compound & symmetry & theory & result \\
\hline
Ca3BiP & P4/mbm & r2SCAN+rVV10 & Bi-site V$_{zz}$ 21.8 ×10²¹ V/m²; Bi quadrupolar asymmetry parameter η$_{Q}$ 0.08; abs(C$_{Q}$) for Bi 223 MHz; highest Bi NQR frequency 37.1 MHz; P-site V$_{zz}$ -0.56 ×10²¹ V/m²; P quadrupolar asymmetry parameter η$_{Q}$ 0.00 \\
CaSc$_{2}$Au$_{4}$Al & R-3m & DFT (r2SCAN) & Ca-site V$_{zz}$ -1.68 ×10²¹ V/m²; Ca quadrupolar asymmetry parameter η$_{Q}$ 0.00; abs(C$_{Q}$) for Ca 1.65 MHz; highest Ca NQR frequency 0.354 MHz; Sc-site V$_{zz}$ 3.49 ×10²¹ V/m²; Sc quadrupolar asymmetry parameter η$_{Q}$ 0.00 \\
FeRh$_{2}$Pt & I-4m2 & DFT (r2SCAN) & Fe-site V$_{zz}$ -2.04 ×10²¹ V/m²; Fe quadrupolar asymmetry parameter η$_{Q}$ 0.00 \\
Mg$_{3}$(OH)$_{2}$F$_{4}$ & Pnnm & DFT (r2SCAN) & O-site V$_{zz}$ 12.3 ×10²¹ V/m²; O quadrupolar asymmetry parameter η$_{Q}$ 0.01; abs(C$_{Q}$) for O 7.63 MHz; highest O NQR frequency 2.29 MHz; H-site V$_{zz}$ 4.39 ×10²¹ V/m²; H quadrupolar asymmetry parameter η$_{Q}$ 0.02 \\
AgMnInCl6 & P42nm & r2SCAN+U & Ag-site V$_{zz}$ 0.73 ×10²¹ V/m²; Ag quadrupolar asymmetry parameter η$_{Q}$ 0.52; Mn-site V$_{zz}$ 1.28 ×10²¹ V/m²; Mn quadrupolar asymmetry parameter η$_{Q}$ 0.44; abs(C$_{Q}$) for Mn 10.2 MHz; highest Mn NQR frequency 2.97 MHz \\
La$_{3}$Ti$_{2}$O$_{7}$ & Fmmm & r2SCAN+U & Ti-site V$_{zz}$ -5.02 ×10²¹ V/m²; Ti quadrupolar asymmetry parameter η$_{Q}$ 0.44; abs(C$_{Q}$) for Ti 30.0 MHz; highest Ti NQR frequency 6.30 MHz \\
RbNaSeO$_{3}$ & P-3m1 & DFT (r2SCAN) & O-site V$_{zz}$ 13.6 ×10²¹ V/m²; O quadrupolar asymmetry parameter η$_{Q}$ 0.01; abs(C$_{Q}$) for O 8.43 MHz; highest O NQR frequency 2.53 MHz \\
YSnS & P4/nmm & DFT (r2SCAN) & Y-site V$_{zz}$ -1.81 ×10²¹ V/m²; Y quadrupolar asymmetry parameter η$_{Q}$ 0.00; Sn-site V$_{zz}$ -15.8 ×10²¹ V/m²; Sn quadrupolar asymmetry parameter η$_{Q}$ 0.00; S-site V$_{zz}$ -3.92 ×10²¹ V/m²; S quadrupolar asymmetry parameter η$_{Q}$ 0.00 \\
ZrRhIn & P-62m & DFT (r2SCAN) & Zr-site V$_{zz}$ -2.44 ×10²¹ V/m²; Zr quadrupolar asymmetry parameter η$_{Q}$ 0.86; abs(C$_{Q}$) for Zr 10.4 MHz; highest Zr NQR frequency 2.81 MHz; In-site V$_{zz}$ 8.28 ×10²¹ V/m²; In quadrupolar asymmetry parameter η$_{Q}$ 0.19 \\
FrNa$_{2}$NbO$_{4}$ & I-42m & DFT (r2SCAN) & Fr-site V$_{zz}$ -5.86 ×10²¹ V/m²; Fr quadrupolar asymmetry parameter η$_{Q}$ 0.00; Na-site V$_{zz}$ 1.57 ×10²¹ V/m²; Na quadrupolar asymmetry parameter η$_{Q}$ 0.00; abs(C$_{Q}$) for Na 3.96 MHz; highest Na NQR frequency 1.98 MHz \\
Sc3Zn3N & Fd-3m & DFT (r2SCAN) & Sc-site V$_{zz}$ -3.81 ×10²¹ V/m²; Sc quadrupolar asymmetry parameter η$_{Q}$ 0.26; abs(C$_{Q}$) for Sc 20.3 MHz; highest Sc NQR frequency 4.32 MHz; N-site V$_{zz}$ -0.52 ×10²¹ V/m²; N quadrupolar asymmetry parameter η$_{Q}$ 0.00 \\
RbLi2AsI6 & R-3 & r2SCAN+rVV10 & Rb-site V$_{zz}$ -2.47 ×10²¹ V/m²; Rb quadrupolar asymmetry parameter η$_{Q}$ 0.00; abs(C$_{Q}$) for Rb 7.97 MHz; highest Rb NQR frequency 3.98 MHz; Li-site V$_{zz}$ 0.007 ×10²¹ V/m²; Li quadrupolar asymmetry parameter η$_{Q}$ 0.00 \\
ZnSiAsP & Cc & DFT (r2SCAN) & As-site V$_{zz}$ -14.3 ×10²¹ V/m²; As quadrupolar asymmetry parameter η$_{Q}$ 0.77; abs(C$_{Q}$) for As 108 MHz; highest As NQR frequency 59.0 MHz; P-site V$_{zz}$ -5.33 ×10²¹ V/m²; P quadrupolar asymmetry parameter η$_{Q}$ 0.92 \\
Cs3CeAc3Te8 & R-3m & r2SCAN+rVV10 & Cs-site V$_{zz}$ -6.94 ×10²¹ V/m²; Cs quadrupolar asymmetry parameter η$_{Q}$ 0.19; abs(C$_{Q}$) for Cs 0.575 MHz; highest Cs NQR frequency 0.123 MHz; Ce-site V$_{zz}$ 3.04 ×10²¹ V/m²; Ce quadrupolar asymmetry parameter η$_{Q}$ 0.00 \\
SrPa2Se6 & P-31m & r2SCAN+rVV10 & Sr-site V$_{zz}$ 1.01 ×10²¹ V/m²; Sr quadrupolar asymmetry parameter η$_{Q}$ 0.00; abs(C$_{Q}$) for Sr 7.44 MHz; highest Sr NQR frequency 1.24 MHz; Pa-site V$_{zz}$ 3.97 ×10²¹ V/m²; Pa quadrupolar asymmetry parameter η$_{Q}$ 0.00 \\
ScZr6In & P4/mmm & DFT (r2SCAN) & Sc-site V$_{zz}$ -1.46 ×10²¹ V/m²; Sc quadrupolar asymmetry parameter η$_{Q}$ 0.00; abs(C$_{Q}$) for Sc 7.75 MHz; highest Sc NQR frequency 1.66 MHz; In-site V$_{zz}$ 3.68 ×10²¹ V/m²; In quadrupolar asymmetry parameter η$_{Q}$ 0.00 \\
Hf2ZnGa & Amm2 & DFT (r2SCAN) & Zn-site V$_{zz}$ 4.37 ×10²¹ V/m²; Zn quadrupolar asymmetry parameter η$_{Q}$ 0.27; abs(C$_{Q}$) for Zn 12.9 MHz; highest Zn NQR frequency 3.81 MHz; Ga-site V$_{zz}$ 6.33 ×10²¹ V/m²; Ga quadrupolar asymmetry parameter η$_{Q}$ 0.03 \\
Ba$_{4}$GaSbO$_{8}$ & Cmmm & DFT (r2SCAN) & Ga-site V$_{zz}$ -13.5 ×10²¹ V/m²; Ga quadrupolar asymmetry parameter η$_{Q}$ 0.00; abs(C$_{Q}$) for Ga 55.9 MHz; highest Ga NQR frequency 28.0 MHz; Sb-site V$_{zz}$ -4.12 ×10²¹ V/m²; Sb quadrupolar asymmetry parameter η$_{Q}$ 0.04 \\
Ba$_{4}$Cu & Pm-3m & DFT (r2SCAN) & Cu-site V$_{zz}$ 0.00 ×10²¹ V/m² \\
2H-silver cobalt oxide & P6$_{3}$/mmc & r2SCAN+U & O-site V$_{zz}$ 2.40 ×10²¹ V/m²; O quadrupolar asymmetry parameter η$_{Q}$ 0.00; abs(C$_{Q}$) for O 1.48 MHz; highest O NQR frequency 0.445 MHz \\
VCo$_{2}$Rh & P4/mmm & DFT (r2SCAN) & V-site V$_{zz}$ 0.65 ×10²¹ V/m²; V quadrupolar asymmetry parameter η$_{Q}$ 0.00; abs(C$_{Q}$) for V 0.821 MHz; highest V NQR frequency 0.176 MHz; Co-site V$_{zz}$ 4.00 ×10²¹ V/m²; Co quadrupolar asymmetry parameter η$_{Q}$ 0.02 \\
Ti$_{2}$Rh$_{2}$Cu$_{2}$InAl & P-4m2 & DFT (r2SCAN) & In-site V$_{zz}$ 1.01 ×10²¹ V/m²; In quadrupolar asymmetry parameter η$_{Q}$ 0.00; abs(C$_{Q}$) for In 18.9 MHz; highest In NQR frequency 3.16 MHz; Al-site V$_{zz}$ 0.43 ×10²¹ V/m²; Al quadrupolar asymmetry parameter η$_{Q}$ 0.00 \\
NaGa2Br3 & I4/mmm & r2SCAN+rVV10 & Na-site V$_{zz}$ -0.59 ×10²¹ V/m²; Na quadrupolar asymmetry parameter η$_{Q}$ 0.00; abs(C$_{Q}$) for Na 1.49 MHz; highest Na NQR frequency 0.744 MHz; Ga-site V$_{zz}$ 1.08 ×10²¹ V/m²; Ga quadrupolar asymmetry parameter η$_{Q}$ 0.00 \\
LaAg$_{2}$F$_{6}$ & C2/m & DFT (r2SCAN) & Ag-site V$_{zz}$ -6.69 ×10²¹ V/m²; Ag quadrupolar asymmetry parameter η$_{Q}$ 0.47; La-site V$_{zz}$ -8.94 ×10²¹ V/m²; La quadrupolar asymmetry parameter η$_{Q}$ 0.59; abs(C$_{Q}$) for La 44.5 MHz; highest La NQR frequency 9.19 MHz \\